{"formula": "OH-terminated monoclinic HfO2(001) (7.6 bridging OH nm⁻²)", "case": "band of the antisymmetric Hf-O stretch of OH bonded to two Hf (mixed with the symmetric Hf-O stretch of OH bonded to two Hf; Hf-O stretch of OH bonded to two Hf; 2 modes per cell) at the reacting site after the step O-H* + O-HfCl3* → (O)2HfCl2* + HCl (earlier: HfCl4 binds at O-H and loses Cl as HCl; one surface proton had also moved), cell covering 1.1 square nanometres", "xc": "r2SCAN+rVV10", "remark": "such values missed their lab check in r2SCAN+rVV10; the product may have lower forms; less sure, as it couples to atoms that were held", "lower end of the band's harmonic frequency range [cm^-1]": 515, "harmonic vibrational frequency of the band's highest mode [cm^-1]": 525}
{"formula": "bare Ir(111)", "case": "band of the rock of CH3 bonded to N (the 4th highest in wavenumber of 4 such; 5 modes per cell) at the reacting site after the step Hf(NMe2)4 → Hf(NMe2)3* + NMe2*, 1.0 nm² cell", "xc": "r2SCAN+rVV10", "remark": "such values missed their lab check in r2SCAN+rVV10; the product may have lower forms", "lower end of the band's harmonic frequency range [cm^-1]": 1075, "harmonic vibrational frequency of the band's highest mode [cm^-1]": 1092}
{"formula": "SiO2(101) (α-cristobalite, 4.9 single silanols/nm²)", "case": "band of the bend of CH bonded to two C and O (mixed with the umbrella of CH3 bonded to C; 3 modes per cell) at the reacting site after the step O-SiMe3* + [AlMe2(OiPr)]2 → O-Al2Me3(OiPr)2* + SiMe4 (earlier: SiMe3(NMe2) binds at O-H and loses NMe2 as HNMe2), cell covering 1.6 square nanometres", "xc": "r2SCAN+rVV10", "remark": "such values missed their lab check in r2SCAN+rVV10; the product may have lower forms", "lower end of the band's harmonic frequency range [cm^-1]": 1349, "harmonic vibrational frequency of the band's highest mode [cm^-1]": 1385}
{"formula": "clean Ru(0001)", "case": "band of the rock of CH3 bonded to N (mixed with the antisymmetric N-C stretch of CH3 bonded to N; the 2nd highest in wavenumber of 4 such; 13 modes per cell) at the reacting site after the step Ta(NMe2)5 → Ta(NMe2)4* + NMe2*, cell covering 1.0 square nanometres", "xc": "r2SCAN+rVV10", "remark": "such values missed their lab check in r2SCAN+rVV10; the product may have lower forms", "lower end of the band's harmonic frequency range [cm^-1]": 1063, "harmonic vibrational frequency of the band's highest mode [cm^-1]": 1140}
{"formula": "Si0.5Ge0.5(100) with OH on the Si atom and H on the Ge atom of every dimer, alternating sides along the row", "case": "band of the Si-O stretch of OH bonded to Si (mixed with the bend of OH bonded to Si; motion of the slab's own bonds; the lower in wavenumber of 2 such; 2 modes per cell) at the reacting site before the step O-H* + Hf(NMe2)4 → O-Hf(NMe2)3* + HNMe2, cell covering 1.2 square nanometres", "xc": "r2SCAN+rVV10", "remark": "one random arrangement of the alloy", "lower end of the band's harmonic frequency range [cm^-1]": 796, "harmonic vibrational frequency of the band's highest mode [cm^-1]": 810, "vibrational wavenumber (harmonic, probing field normal to the surface) [cm^-1]": 809, "harmonic IR band position for light polarized parallel to the surface [cm^-1]": 801}
{"formula": "amorphous InGaZnO4 surface carrying 6.9 × 10¹⁴ OH/cm²", "case": "band of the umbrella of CH3 bonded to C (3 modes per cell) at the reacting site before the step O-H* + O-SiH2(NHtBu)* → (O)2SiH2* + tBuNH2 (earlier: SiH2(NHtBu)2 binds at O-H and loses NHtBu as tBuNH2), cell covering 1.2 square nanometres", "xc": "r2SCAN+rVV10", "remark": "such values missed their lab check in r2SCAN+rVV10; one small patch, and a learned potential made the glass", "lower end of the band's harmonic frequency range [cm^-1]": 1377, "harmonic vibrational frequency of the band's highest mode [cm^-1]": 1406, "vibrational wavenumber (harmonic, probing field normal to the surface) [cm^-1]": 1385, "harmonic IR band position for light polarized parallel to the surface [cm^-1]": 1391}
{"formula": "AlN(10-10) with all Al on-top sites singly occupied by NH2 and all N on-top sites by H", "case": "band of the antisymmetric N-H stretch of NH2 bonded to Hf (2 modes per cell) at the reacting site before the step N-H* + N-Hf(NH2)3* → (N)2Hf(NH2)2* + NH3 (earlier: HfCl4 binds at N-H and loses Cl as HCl, then NH3 replaces the grafted group's Cl with NH2, releasing HCl (three times)), cell covering 0.9 square nanometres", "xc": "r2SCAN+rVV10", "lower end of the band's harmonic frequency range [cm^-1]": 3567, "harmonic vibrational frequency of the band's highest mode [cm^-1]": 3577}
{"formula": "clean Mo(110)", "case": "band of the in-plane vibration of H bonded to three Mo (mixed with the up-and-down vibration of H bonded to three Mo; the 3rd highest in wavenumber of 3 such; 2 modes per cell) at the reacting site before the step SiH2* → SiH* + H* (earlier: SiH4 dissociates at its bond to H, then the fragment gives H to the face), cell covering 1.1 square nanometres", "xc": "r2SCAN+rVV10", "remark": "such values missed their lab check in r2SCAN+rVV10", "lower end of the band's harmonic frequency range [cm^-1]": 784, "harmonic vibrational frequency of the band's highest mode [cm^-1]": 807}
{"formula": "amorphous Si3N4 with 4.3 NH2 and 4.3 NH per nm²", "case": "band of the antisymmetric Si-C stretch of CH3 bonded to Si (mixed with the rock of CH3 bonded to Si; the lower in wavenumber of 2 such; 2 modes per cell) at the reacting site after the step N-H* + SiMe3(NMe2) → N-SiMe3* + HNMe2, 1.2 nm² cell", "xc": "r2SCAN+rVV10", "remark": "such values missed their lab check in r2SCAN+rVV10; one small patch, and a learned potential made the glass; the product may have lower forms", "lower end of the band's harmonic frequency range [cm^-1]": 676, "harmonic vibrational frequency of the band's highest mode [cm^-1]": 682}
{"formula": "GaN(0001) with 0.75 ML OH and 0.25 ML H2O on the top-layer Ga atoms", "case": "band of the O-H stretch of OH bonded to Ga (2 modes per cell), cell covering 1.0 square nanometres", "xc": "r2SCAN+rVV10", "remark": "the slab has an unscreened polarization field", "lower end of the band's harmonic frequency range [cm^-1]": 3745, "harmonic vibrational frequency of the band's highest mode [cm^-1]": 3759}
{"formula": "hydroxylated α-Al2O3(0001) surface with 15.3 bridging OH groups per nm²", "case": "band of the O-H stretch of weakly hydrogen-bonded OH bonded to two Al (the 2nd highest in wavenumber of 3 such; 2 modes per cell) at the reacting site after the step Ru(dmbd)(CO)3 → Ru(dmbd)(CO)2* + CO (dmbd = 2,3-dimethylbutadiene), cell covering 1.4 square nanometres", "xc": "r2SCAN+rVV10", "remark": "such values missed their lab check in r2SCAN+rVV10; the product may have lower forms", "lower end of the band's harmonic frequency range [cm^-1]": 3791, "harmonic vibrational frequency of the band's highest mode [cm^-1]": 3806}
{"formula": "otherwise H-passivated (111) surface of Si", "case": "band of the antisymmetric Si-H stretch of SiH3 bonded to Si (4 modes per cell) at the reacting site after the step Si2H6(g) → SiH3* + SiH3* (at two neighbouring top atoms (bare Si and bare Si)), cell covering 1.2 square nanometres", "xc": "r2SCAN+rVV10", "remark": "the product may have lower forms", "lower end of the band's harmonic frequency range [cm^-1]": 2209, "harmonic vibrational frequency of the band's highest mode [cm^-1]": 2217}
{"formula": "hydroxylated bixbyite Y2O3(111), with 3.1 bridging OH per nm²", "case": "band of the skeletal bend at Mo bonded to Cl and three O (mixed with the skeletal bend at Y bonded to six O; Y-O stretch of O bonded to Mo and Y; 2 modes per cell) at the reacting site after the step O-H* + MoO2Cl2 → O-MoO2Cl* + HCl, 1.9 nm² cell", "xc": "r2SCAN+rVV10", "remark": "such values missed their lab check in r2SCAN+rVV10; the product may have lower forms", "lower end of the band's harmonic frequency range [cm^-1]": 330, "harmonic vibrational frequency of the band's highest mode [cm^-1]": 336}
{"formula": "clean Ta(110)", "case": "band of the symmetric Ta-C stretch of CH bonded to two C and two Ta (the lower in wavenumber of 2 such; 2 modes per cell) at the reacting site after the step RuCp2 → Ru(C5H5)* + C5H5*, cell covering 1.2 square nanometres", "xc": "r2SCAN+rVV10", "remark": "such values missed their lab check in r2SCAN+rVV10; the product may have lower forms", "lower end of the band's harmonic frequency range [cm^-1]": 315, "harmonic vibrational frequency of the band's highest mode [cm^-1]": 347}